First-principles data

When the gas-phase dissociative ionization e⁻ + Ti(SiH3)(OMe)3 → Ti(OMe)3⁺ + SiH3 + 2 e⁻ is calculated with ωB97M-V//ωB97X-D3(BJ) (remark: not checked against measurements), the E_th (thermochemical, 0 K) is 8.74 eV.
We ran r2SCAN+rVV10 on (cyclopentadienyl)tris(dimethylamido)hafnium adsorbed on a full inhibitor layer of butanoic acid (bound by nPrCOOH + OH* → C4H7O2* + H2O; 5.0 per nm²), less one molecule per cell, on a-HfO2 (6.7 OH/nm²) (cell footprint 1.19 nm²) (remark: one patch of a glass that a learned potential made) and found that its closest-contact distance r_min from adsorbate H to inhibitor H is 2.07 Å, its precursor Hf height above the top non-hydrogen atom of the undisturbed layer is 0.6 Å and its net Bader charge on the adsorbed molecule is 0.02 e.
We ran binary-encounter-Bethe (BEB) theory on Hartree-Fock orbitals with an ωB97M-V threshold on gaseous H3PO3 (name: phosphonic acid) (remark: not checked against measurements) and found that its total ionization cross section at an incident electron energy of 100 eV is 7.61 Å², its total ionization cross section at an incident electron energy of 200 eV is 6.53 Å², its total ionization cross section at an incident electron energy of 500 eV is 4.07 Å² and its total ionization cross section at an incident electron energy of 1000 eV is 2.53 Å².
We ran LDA on r2SCAN+rVV10 geometries on a freestanding (111)-oriented Hf0.5Zr0.5O2 thin film 8 cation layers thick, cut from the ferroelectric orthorhombic Pca2_1 phase (P along c, Hf and Zr ordered on alternate planes, F⁻ adsorption on the positive side and F-for-O substitution on the negative side, 1 of each per 45 Å²) (remark: not checked against measurements) and found that its γ_surf (mean of both faces, relative to the crystal and free HF and H2O at 0 K) is 1.00 J/m2, its relative energy ΔE with the bulk m-phase (P21/c) and isolated HF and H2O at 0 K as reference states is 219.9 meV per cation, its energy of the uncleaved crystal above the bulk monoclinic phase (space group P21/c) is 43.3 meV per cation, its reaction energy per pair of surface charges added to the bare film, consuming HF and releasing H2O (negative = favorable) is -3.890 eV and its difference in vacuum energy level, positively poled face minus negatively poled face is 0.60 eV.
When Ag_6 adsorbed on pristine β-Si3N4(0001) (putative global minimum, unreacted with the surface) is calculated with PBEsol (remark: the same calculation in r2SCAN+rVV10 missed its lab check; the surface is metastable, as it has a lower form), the binding energy per atom relative to isolated adatoms (positive = bound) is 0.30 eV, the adatom detachment energy (one atom, final state an isolated adatom) is 0.41 eV, the energy per atom relative to the bulk metal is 0.36 eV, the mean adsorption energy per atom relative to free atoms (positive = exothermic) is 2.73 eV, the energy to split into supported clusters of 4 and 2 atoms is 0.65 eV and the energy to split into supported clusters of 3 and 3 atoms is 0.84 eV.
When the reaction GaCH3(g) → GaCH3* (adsorption of a growth species) on clean (2×2)-reconstructed GaAs(111)A surface (cell cross-section 1.66 nm² parallel to the surface) is calculated with HSE06-D3(BJ)//r2SCAN+rVV10 (remark: not checked against measurements), the adsorption energy E_ads (negative if bound) is -0.90 eV.
When a Zn atom (bonded to 4 O; 2.49 Å from the defect) at an O vacancy holding two H (charge +2; as one H on metal and a hydroxyl; the missing O was bonded to 1 Ga and 2 Zn; nearest metals Ga at 2.1 Å, Zn at 2.2 Å, Zn at 2.5 Å, Zn at 3.3 Å and Ga at 3.9 Å) in amorphous InGaZnO4 of low density (5.53 g/cm³) is calculated with HSE06 on r2SCAN geometries (remark: such values missed their lab check; a learned potential made the glass), the C_Q(⁶⁷Zn) is -27.1 MHz.
We ran B3LYP-D4/C-PCM on the second intermediate in the aqueous cleavage of the Si-Si bond of SiF-Si at a corner of a ten-atom cage cut from silicon and capped with H, as on a (111) face (a cluster model of silicon) by HF2⁻ (3 further explicit waters, etchant at 1 mol/L, associative path; at this point: with the bond broken and a new group on the center) and found that its d(Si–Si) for the bond to the leaving group is 3.774 Å.
We ran scalar-relativistic ωB97M-V on an isolated neutral Mg–Sn atom pair (lowest electronic state found, relative to the separated-atom limit) (remark: not checked against measurements) and found that its interatomic potential at 0.5 Å is 1145.0 eV, its interatomic potential at 0.6 Å is 660.1 eV, its interatomic potential at 0.7 Å is 409.8 eV, its interatomic potential at 0.8 Å is 264.1 eV, its interatomic potential at 0.9 Å is 166.1 eV and its interatomic potential at 1 Å is 105.2 eV.
We ran PBE0-D3(BJ)//ωB97X-D3(BJ) on the gas-phase dissociative ionization e⁻ + Si(iBu)F2 → Si(iBu)F + F⁺ + 2 e⁻ (remark: not checked against measurements) and found that its E_th (thermochemical, 0 K) is 22.64 eV.
When the gas-phase reaction AlMeCl2(NH3) → AlMeCl2 + NH3 is calculated with a collision-limit estimate on PBE0-D3(BJ) (remark: not checked against measurements), the log10(k∞,max/s⁻¹) at 200 °C is 2.4, the log10(k∞,max/s⁻¹) at 300 °C is 4.9 and the log10(k∞,max/s⁻¹) at 400 °C is 6.7.
When the reaction W(CH2)(CH3)5* → W(CH3)5* + CH2* on Si-terminated tetragonal WSi2(112) is calculated with optB88-vdW//rev-vdW-DF2 (remark: the same calculation in rev-vdW-DF2 missed its lab check; the surface itself rearranges; the barrier may be far too high, as the path may not begin at the reactant's lowest pose; no saddle, as the path falls straight to the products), the energy of the highest point on the proposed path relative to the adsorbed reactant is 0.43 eV.